low quartz (silica), Zr_Si–As_Si center, charge 0, spin 1/2, about C1 symmetry, nucleus: Si with 4 O at 1.61 to 1.63 Å, 3.11 Å from the atom with the most spin by r²SCAN on HSE06 geometries (remark: this charge is never the stable one; the isotropic part lacks core polarization) -> isotropic hyperfine interaction with the ²⁹Si nucleus -16.8 MHz, anisotropic HF interaction constant b for ²⁹Si (defined by A∥ = a + 2b) -2.77 MHz
diamond cubic silicon, Te_Si–In_Si center, charge 0, spin 1/2, about C3v symmetry, nucleus: Si with 4 Si at 2.36 Å, 4.27 Å from the atom with the most spin, mean of 3 alike by PBEsol on HSE06 geometries (remark: the cell is far too small for this state; rough, as it's sensitive to the k-mesh; the isotropic part lacks core polarization) -> isotropic hyperfine interaction with the ²⁹Si nucleus -13.4 MHz, anisotropic HF interaction constant b for ²⁹Si (defined by A∥ = a + 2b) 0.06 MHz
4H-silicon carbide, Sc_Si–F_C center, 4H polytype, charge +1, spin 1/2, on the hexagonal site of C and the quasi-cubic site of Si, about Cs symmetry, nucleus: Si with 4 C at 1.87 to 1.90 Å, 2.89 Å from the atom with the most spin by PBEsol on HSE06 geometries (remark: the isotropic part lacks core polarization) -> isotropic hyperfine interaction with the ²⁹Si nucleus -36.6 MHz, anisotropic HF interaction constant b for ²⁹Si (defined by A∥ = a + 2b) -3.18 MHz
β-silicon nitride, Si_N–Hf_Si center, charge -2, spin 1/2, on the N site with 3 Si at a mean 1.74 Å, about C1 symmetry, nucleus: Si with 1 N at 2.21 Å and 2 Si at 2.39 to 2.46 Å, part of the defect and with the most spin by DD-PBE0 on HSE06 geometries (remark: the isotropic part lacks core polarization) -> isotropic hyperfine interaction with the ²⁹Si nucleus 3.69 MHz, anisotropic HF interaction constant b for ²⁹Si (defined by A∥ = a + 2b) -51.7 MHz
hafnia [Pca21, no. 29], Ti_Hf–Si_Hf center, charge +1, spin 1/2, about C1 symmetry, nucleus: Si with 6 O at 1.77 to 1.86 Å, part of the defect, 1.83 Å from the atom with the most spin by r²SCAN on HSE06 geometries (remark: a lower, rearranged state exists; the electron may be partly the host's own; the isotropic part lacks core polarization) -> isotropic hyperfine interaction with the ²⁹Si nucleus 25.8 MHz, anisotropic HF interaction constant b for ²⁹Si (defined by A∥ = a + 2b) -0.22 MHz
alpha-aluminum oxide, Si_Al–Ca_Al center, charge -1, spin 1/2, about C1 symmetry, nucleus: Si with 3 O at 1.67 to 1.75 Å, part of the defect and with the most spin by r²SCAN on HSE06 geometries (remark: this charge is never the stable one; the isotropic part lacks core polarization) -> isotropic hyperfine interaction with the ²⁹Si nucleus -2453 MHz, anisotropic HF interaction constant b for ²⁹Si (defined by A∥ = a + 2b) -48.1 MHz
zinc-blende SiGe, Re_Si, an ordered alloy, charge 0, spin 1/2, about D2d symmetry, nucleus: Si with 4 Ge at 2.40 to 2.41 Å, 3.94 Å from the atom with the most spin, mean of 4 alike by r²SCAN on HSE06 geometries (remark: the isotropic part lacks core polarization) -> isotropic hyperfine interaction with the ²⁹Si nucleus 9.54 MHz, anisotropic HF interaction constant b for ²⁹Si (defined by A∥ = a + 2b) 0.37 MHz
hafnium silicate [I41/amd, no. 141], Y_Hf–P_Si center, charge +1, spin 1/2, about Cs symmetry, nucleus: Si with 4 O at 1.59 to 1.69 Å, 1.69 Å from the atom with the most spin by DD-PBE0 on HSE06 geometries (remark: the isotropic part lacks core polarization) -> isotropic hyperfine interaction with the ²⁹Si nucleus 27.9 MHz, anisotropic HF interaction constant b for ²⁹Si (defined by A∥ = a + 2b) 1.08 MHz
sinoite (disilicon dinitride oxide), N_O–B_Si center, charge -1, spin 1/2, about C1 symmetry, nucleus: Si with 4 N at 1.69 to 1.75 Å, 1.69 Å from the atom with the most spin by DD-PBE0 on HSE06 geometries (remark: the isotropic part lacks core polarization) -> isotropic hyperfine interaction with the ²⁹Si nucleus 39.6 MHz, anisotropic HF interaction constant b for ²⁹Si (defined by A∥ = a + 2b) -1.69 MHz
zinc-blende indium phosphide [F-43m, no. 216], V_P–Si_In center, charge +1, spin 1/2, about Cs symmetry, nucleus: Si with 3 P at 2.28 Å, part of the defect and with the most spin by r²SCAN on HSE06 geometries (remark: the isotropic part lacks core polarization) -> isotropic hyperfine interaction with the ²⁹Si nucleus -535 MHz, anisotropic HF interaction constant b for ²⁹Si (defined by A∥ = a + 2b) -52.1 MHz
cubic diamond (carbon), Si_C–B_C center, charge 0, spin 1/2, about C3v symmetry, nucleus: Si with 3 C at 1.73 Å and 1 B at 1.83 Å, part of the defect, 1.83 Å from the atom with the most spin by DD-PBE0 on HSE06 geometries (remark: the isotropic part lacks core polarization) -> isotropic hyperfine interaction with the ²⁹Si nucleus -136 MHz, anisotropic HF interaction constant b for ²⁹Si (defined by A∥ = a + 2b) -47.6 MHz